DFT results

Calculations on TaNbO5 in P2/m with MS2 (remark: doubtful) yield a CBM effective mass of 0.68 m₀.

Calculations on Pb5S3Te2 in R-3m (+0.8% biaxial strain in the (0001) plane) with DFT-PBE (remark: doubtful) yield a CBM effective mass of 0.13 m₀.

With WC, we obtain for InAlO3 in R3m, No. 160 (lattice parameters set to GaAlO3 values) a CBM effective mass of 0.36 m₀.

Calculations on ordered Si2.5Ge0.5N4 in Cc, No. 9 with DFT-r2SCAN yield a CBM effective mass of 0.50 m₀.

With DFT-PBE, we obtain for ordered Ga0.5Al0.5P in P3m1, No. 156 (remark: doubtful) a CBM effective mass of 0.15 m₀.

Calculations on rutile-type VF2 (+1% (001) biaxial strain) with WC yield a CBM effective mass of 0.57 m₀.

Calculations on Y2GeSiO7 in Cm (-0.75% biaxial strain in the (010) plane) with DFT-PBE yield a CBM effective mass of 0.49 m₀.

Calculations on HfZr2TiO8 in P2, No. 3 (sheared by +0.75% between the [010] and [001] axes) with DFT-PBEsol yield a CBM effective mass of 0.83 m₀.

Calculations on Cs4P3Cl3 in Cm, No. 8 with DFT (LDA) yield a CBM effective mass of 2.11 m₀.

Calculations on Cs2ScTlCl6 in Fm-3m (-0.8% biaxial strain in the (001) plane) with DFT-PBEsol yield a CBM effective mass of 1.61 m₀.

With DFT-r2SCAN, we obtain for Mg3HgS4 in P3m1 (on the lattice of Cd3HgS4) a CBM effective mass of 0.22 m₀.

With DFT-PBEsol, we obtain for Zn2SiGeN4 in Pc (-1% biaxial strain in the (001) plane) a CBM effective mass of 0.26 m₀.

Calculations on ordered Sn0.5Si0.5O2 in P321, No. 150 with DFT (LDA) yield a CBM effective mass of 0.51 m₀.

With DFT (LDA), we obtain for In2GaAlO6 in Cm, No. 8 (+1% (001) biaxial strain) a CBM effective mass of 0.21 m₀.

With DFT-PBE, we obtain for GeSi3 in P2/m (remark: doubtful: the gap is so narrow that the bands may be inverted) a CBM effective mass of 0.27 m₀.

With DFT-r2SCAN, we obtain for YScAlN3 in Imm2, No. 44 ((001)-plane biaxial strain: +3.6%, cell clamped out of plane) (remark: doubtful) a CBM effective mass of 0.36 m₀.

With DFT-PBE, we obtain for ordered Ge0.1Si0.9 in I-4m2, No. 119 (under uniaxial strain of -0.8% in the [100] direction) (remark: doubtful) a CBM effective mass of 0.27 m₀.

Calculations on Cs2AgAuI3Cl3 in Amm2 (Amm2 order with 67% unlike pairs) with PBEsol+D3(BJ) (remark: doubtful) yield a CBM effective mass of 0.51 m₀.

With DFT-PBE, we obtain for Hf3Si3N8 in Pm, No. 6 a CBM effective mass of 0.64 m₀.

Experiment gives Si3N4 (amorphous) an electron mass of 0.5 m_e (film, approximate value). With DFT-r2SCAN, we obtain for α-Si3N4 in P31c, No. 159 (+1% (11-20) biaxial strain) a CBM effective mass of 0.66 m₀.

With DFT (LDA), we obtain for HfCl4 in P2/c (remark: doubtful: the differences between the cells may be largely numerical noise or rounding) a CBM effective mass of 2.55 m₀.

Calculations on Ag2ZnHgAs2S6 in P1 with r2SCAN+D3(BJ) yield a CBM effective mass of 0.57 m₀.

With DFT-PBEsol, we obtain for TiSi4C5 in P3m1, No. 156 a CBM effective mass of 1.18 m₀.

Calculations on Sn4Se5S3 in Cm with r2SCAN+D3(BJ) (remark: doubtful) yield a CBM effective mass of 0.44 m₀.

With DFT-r2SCAN, we obtain for La4MgOS6 in P63mc, No. 186 a CBM effective mass of 2.76 m₀.

In experiments on Bi2Se3 (R-3m), the electron mass is 0.16 m_e (density-of-states, from transport, extrapolated to band edge). Calculations on Bi2Se3 in Pnma with rev-vdW-DF2 yield a CBM effective mass of 0.26 m₀.

With DFT-PBEsol, we obtain for a sheet of Mo2SeS3 a CBM effective mass of 0.52 m₀.

Calculations on Tl6SiGeF14 in Cmmm, No. 65 (under 3 GPa pressure) with DFT-r2SCAN yield a CBM effective mass of 0.48 m₀.

Calculations on Sr2HfGeO6 in Fm-3m, No. 225 with revTPSS yield a CBM effective mass of 0.36 m₀.

With rev-vdW-DF2, we obtain for Al2B2N3As in Pmm2, No. 25 (under 6 GPa pressure) a CBM effective mass of 0.19 m₀.

Calculations on TiSi6C7 in R3m (-0.75% uniaxial strain along [0001]) with GFN1-xTB (tight binding) yield a CBM effective mass of 1.63 m₀.

Calculations on BiIn2GaSe6 in R3 (+5.4% shear strain between [11-20] and [0001]) with PBE+D3(BJ) yield a CBM effective mass of 0.24 m₀.